{"formula": "a bilayer of α-In2Se3-type In2Te3 (fourfold side up) on α-In2Se3-type In2Te3 (fourfold side down) with its upper layer shifted 1/6 of the cell's long diagonal from AbBcA AcBbA stacking", "case": "sites lettered from the bottom, anions in capitals, AbBcA BaCcB is at 1/3", "xc": "r2SCAN+rVV10", "remark": "not checked against measurements; a layer's own planes slip at some shifts, so it may keep its form only by symmetry", "stacking energy ΔE_stack relative to the AbBcA BaCcB registry [meV per unit cell]": 62.07, "interlayer distance between facing atomic planes [Å]": 3.454, "potential step (top vacuum minus bottom vacuum) [mV]": 83.9}